Computed values

Formula & Case & Functional & Remark & Result \\
\hline
aqueous cleavage of the Si-O bond of Si-OH at a corner of the cube Si8O12, whose other corners bear H (a cluster model of SiO2) by F⁻ & associative pathway, 3 additional explicit waters, etchant concentration 1 mol/L & ωB97M-V/SMD//B3LYP-D4 & this method missed its lab check & Gibbs energy change ΔG for forming the prereaction complex from the separated reactants at 25 °C 19.2 kJ mol⁻¹; ΔG_TS1 relative to the sum of the isolated reactants (Si–F bond making, T = 25 °C) 44.8 kJ mol⁻¹; ΔG(separated reactants → intermediate adduct) at 25 °C 20.5 kJ mol⁻¹; Gibbs free energy of TS2 (Si–O bond cleavage) relative to the separated reactants at 25 °C 110.2 kJ mol⁻¹; ΔG of the product complex vs. separated reactants (25 °C) 95.5 kJ mol⁻¹ \\
Si–O bond cleavage in Si(OH)3-OSi(OH)3 (a cluster model of SiO2) by H3PO4 in aqueous solution & associative pathway, 3 additional explicit waters, etchant concentration 1 mol/L & ωB97M-V/SMD//B3LYP-D4 & this method missed its lab check & Gibbs energy change ΔG for forming the prereaction complex from the separated reactants at 25 °C 4.3 kJ mol⁻¹ \\
the aqueous oxidation of the Ge-H bond of Ge(SiH3)3-H (a cluster model of SiGe) by H2O2 with F⁻ & 3 further explicit waters, etchant at 1 mol/L, its parts already together, one-step oxidation & ωB97M-V/SMD//B3LYP-D4 & this method missed its lab check & Gibbs energy change ΔG for forming the prereaction complex from the separated reactants at 25 °C 20.5 kJ mol⁻¹; ΔG of the product complex vs. separated reactants (25 °C) -323.0 kJ mol⁻¹ \\
GeH(SiH3)2-H cluster modelling SiGe, with its Ge-H bond oxidized by H2O2 + HF in aqueous solution & 3 more explicit waters, c(etchant) = 1 mol/L, etchant preassembled, oxidation in one step & r2SCAN-D4/SMD//B3LYP-D4 & this method missed its lab check & Gibbs energy change ΔG for forming the prereaction complex from the separated reactants at 25 °C 25.8 kJ mol⁻¹; G_TS − G_reactants (separated reactants) for forming Ge-O and H-O, breaking Ge-H and O-O and transferring H, at 25 °C 80.9 kJ mol⁻¹; ΔG of the product complex vs. separated reactants (25 °C) -337.7 kJ mol⁻¹ \\
the aqueous cleavage of the Ga-N bond of Ga(OH)2(H2O)-NHGa(OH)2(H2O) (a cluster model of GaN) by H2SO4 & 3 further explicit waters, etchant at 1 mol/L, its parts already together, a path on which the metal first binds the new group & r2SCAN-D4/SMD//B3LYP-D4 & this method missed its lab check; includes the metal's uptake of water; the metal may hold too few waters; forms with a further bridge, which can be much lower, were left out & Gibbs energy change ΔG for forming the prereaction complex from the separated reactants at 25 °C -60.9 kJ mol⁻¹; ΔG_TS1 relative to the sum of the isolated reactants (Ga–O bond making, T = 25 °C) -38.6 kJ mol⁻¹; relative free energy of the pre-cleavage intermediate carrying a new non-aqua ligand on the metal (25 °C, sum of isolated reactants set to zero) -82.6 kJ mol⁻¹; ΔG of the product complex vs. separated reactants (25 °C) -94.0 kJ mol⁻¹ \\
aqueous cleavage of the Ge-H bond of GeH3-H by F⁻ with NH4⁺ & 3 extra explicit H2O, [preassociated etchant] = 1 M, direct route, no adduct & ωB97M-V/SMD//B3LYP-D4 & this method missed its lab check & Gibbs energy change ΔG for forming the prereaction complex from the separated reactants at 25 °C 29.1 kJ mol⁻¹; ΔG‡ vs. separated reactants (Ge–F formation, Ge–H cleavage, H transfer, 25 °C) 148.7 kJ mol⁻¹; ΔG of the product complex vs. separated reactants (25 °C) 42.5 kJ mol⁻¹ \\
H3PO4-mediated Sn–O bond scission in aqueous Sn(CH3)(OH)2-OSn(OH)2CH3 (a molecular model of a tin-oxo photoresist) & pathway with the entering group first bound to the metal, at 1 M etchant with 3 more explicit waters & r2SCAN-D4/SMD//B3LYP-D4 & this method missed its lab check; includes the metal's uptake of water; the metal may hold too few waters; forms with a further bridge, which can be much lower, were left out & Gibbs energy change ΔG for forming the prereaction complex from the separated reactants at 25 °C -56.0 kJ mol⁻¹; ΔG_TS1 relative to the sum of the isolated reactants (Sn–O bond making, T = 25 °C) -30.3 kJ mol⁻¹; relative free energy of the pre-cleavage intermediate carrying a new non-aqua ligand on the metal (25 °C, sum of isolated reactants set to zero) -63.3 kJ mol⁻¹; ΔG of the product complex vs. separated reactants (25 °C) -53.4 kJ mol⁻¹ \\
the aqueous cleavage of the Si-Ge bond of SiH2(GeH3)-GeH3 (a cluster model of SiGe) by HF2⁻ & 4 further explicit waters, etchant at 1 mol/L, associative path & PBE0-D3(BJ)/SMD//B3LYP-D4 & this method missed its lab check & Gibbs energy change ΔG for forming the prereaction complex from the separated reactants at 25 °C 26.5 kJ mol⁻¹; ΔG(separated reactants → TS1) for Si-F formation with 2 H transfers at 25 °C 65.9 kJ mol⁻¹; Gibbs free energy of the first intermediate (adduct) relative to the separated reactants at 25 °C 50.0 kJ mol⁻¹; ΔG(separated reactants → Int2) at 25 °C, with the bond cleaved and a new substituent on the central atom 80.7 kJ mol⁻¹; Gibbs energy ΔG at 25 °C of the third TS referenced to the separated reactants (Si–F bond formation accompanied by 2 hydrogen transfers) 91.1 kJ mol⁻¹; G_rel of intermediate 3 (bond cleaved, new substituent on the central atom, 25 °C, zero at isolated reactants) 74.7 kJ mol⁻¹ \\
NH3-facilitated water attack on cluster-modeled SiGe (SiH(GeH3)2-GeH3) with Si-Ge bond rupture in an aqueous medium & microsolvated by 3 additional H2O, c(etchant) = 1 mol/L, direct path without an adduct & r2SCAN-D4/SMD//B3LYP-D4 & this method missed its lab check & Gibbs energy change ΔG for forming the prereaction complex from the separated reactants at 25 °C 30.1 kJ mol⁻¹; G_rel(TS1) for Si-O formation, Si-Ge scission and H transfer (T = 25 °C, separated reactants = 0) 74.7 kJ mol⁻¹; G(intermediate) − G(separated reactants) at 25 °C (bond broken, new group on the center) 53.9 kJ mol⁻¹; ΔG of TS2 vs. separated reactants (H transfer, 25 °C) 53.3 kJ mol⁻¹; ΔG of the product complex vs. separated reactants (25 °C) -22.3 kJ mol⁻¹ \\
oxidation of the Si-H bond of Si(OSiH3)(SiH3)2-H by H2SO5 in aqueous solution, Si(OSiH3)(SiH3)2-H modelling native SiOx on Si & 3 more explicit waters, c(etchant) = 1 mol/L, etchant preassembled, oxidation in one step & r2SCAN-D4/SMD//B3LYP-D4 & this method missed its lab check & Gibbs energy change ΔG for forming the prereaction complex from the separated reactants at 25 °C 29.0 kJ mol⁻¹; G_TS − G_reactants (separated reactants) for forming Si-O and H-O, breaking Si-H and O-O and transferring H, at 25 °C 100.6 kJ mol⁻¹; ΔG of the product complex vs. separated reactants (25 °C) -413.3 kJ mol⁻¹ \\
Zn(OH)(H2O)2–SeH + H2O (aqueous Zn–Se cleavage, ZnSe cluster model) & hydrolysis in pure water, 3 additional explicit water molecules & ωB97M-V/C-PCM//B3LYP-D4 & this method missed its lab check; includes the metal's uptake of water; the metal may hold too few waters & Gibbs energy change ΔG for forming the prereaction complex from the separated reactants at 25 °C -22.8 kJ mol⁻¹; Gibbs free energy of activation for Zn–Se bond cleavage at 25 °C relative to the separated reactants 37.6 kJ mol⁻¹; ΔG of the product complex vs. separated reactants (25 °C) 34.4 kJ mol⁻¹ \\
aqueous oxidation of the Si-Si bond of SiH(OH)2-SiH3 (a silicon cluster model) by H2O2 with F⁻ & multi-step oxidation pathway, 3 extra explicit waters, 1 mol L⁻¹ pre-associated etchant & ωB97M-V/C-PCM//B3LYP-D4 & this method missed its lab check & Gibbs energy change ΔG for forming the prereaction complex from the separated reactants at 25 °C 1.7 kJ mol⁻¹; ΔG_TS1 referenced to the separate reactants (Si–O bond making and H transfer, T = 25 °C) 48.8 kJ mol⁻¹; ΔG(separated reactants → intermediate adduct) at 25 °C 40.9 kJ mol⁻¹; ΔG(TS2) vs. separated reactants (Si–O forming, Si–Si and O–O breaking, 2 H transfers, 25 °C) 57.8 kJ mol⁻¹; ΔG of the product complex vs. separated reactants (25 °C) -546.9 kJ mol⁻¹ \\
the aqueous cleavage of the Hf-O bond of Hf(OH)3-OTi(OH)3 (a cluster model of doped or mixed HfO2) by HF2⁻ & 3 further explicit waters, etchant at 1 mol/L, a path on which the metal first binds the new group & r2SCAN-D4/SMD//B3LYP-D4 & this method missed its lab check; includes the metal's uptake of water; the metal may hold too few waters; forms with a further bridge, which can be much lower, were left out & Gibbs energy change ΔG for forming the prereaction complex from the separated reactants at 25 °C -68.0 kJ mol⁻¹; Gibbs free energy change ΔG on going from the separated reactants to the second TS (Hf–F bond formation) at 25 °C -66.0 kJ mol⁻¹; G(TS3, 2 H transfers) − ΣG(isolated reactants) at 25 °C -87.8 kJ mol⁻¹ \\
the aqueous cleavage of the Ge-Si bond of Ge(OH)3-SiH3 (a cluster model of SiGe) by F⁻ with NH4⁺ & 3 further explicit waters, etchant at 1 mol/L, its parts already together, associative path & LC-ωPBE-D3(BJ)/SMD//B3LYP-D4 & this method missed its lab check & Gibbs energy change ΔG for forming the prereaction complex from the separated reactants at 25 °C 17.2 kJ mol⁻¹; ΔG_TS1 relative to the sum of the isolated reactants (Ge–F bond making, T = 25 °C) 31.0 kJ mol⁻¹; ΔG(separated reactants → intermediate adduct) at 25 °C 28.6 kJ mol⁻¹; ΔG_TS2 (Ge-Si breaking + H transfer, T = 25 °C, relative to the free reactants) 165.1 kJ mol⁻¹; ΔG of the product complex vs. separated reactants (25 °C) 4.3 kJ mol⁻¹ \\
H3O⁺-assisted hydrolysis of Ge(OH)3–OGe(OH)3 (a cluster mimicking GeO2) at the Ge–O bond in water & associative pathway, 6 additional explicit waters, etchant concentration 1 mol/L & ωB97M-V/SMD//B3LYP-D4 & this method missed its lab check; probably too high, as the hydronium must stay beside the bond & Gibbs energy change ΔG for forming the prereaction complex from the separated reactants at 25 °C 17.5 kJ mol⁻¹; ΔG_TS1 relative to the sum of the isolated reactants (Ge–O bond making, T = 25 °C) 40.3 kJ mol⁻¹; Gibbs free energy of the first intermediate (adduct) relative to the separated reactants at 25 °C 34.0 kJ mol⁻¹; ΔG of TS2 vs. separated reactants (H transfer, 25 °C) 38.9 kJ mol⁻¹; ΔG of the second intermediate vs. separated reactants (adduct, 25 °C) 36.4 kJ mol⁻¹; free energy of the third activated complex (H transfer) relative to the sum of the individual reactant free energies at 25 °C 41.8 kJ mol⁻¹ \\
the aqueous cleavage of the Si-O bond of Si(OH)3-OH by water (helped by H3PO4) & 3 further explicit waters, etchant at 1 mol/L, associative path & ωB97M-V/C-PCM//B3LYP-D4 & this method missed its lab check & Gibbs energy change ΔG for forming the prereaction complex from the separated reactants at 25 °C 15.2 kJ mol⁻¹ \\